Computed values

- ordered SnSe0.75S1.25, atomically thin sheet: DFT-LDA (remark: doubtful: the cell and its end members may not have kept one structure) energy of mixing from SnS2 and SnSe2 as such sheets 5.278 meV/atom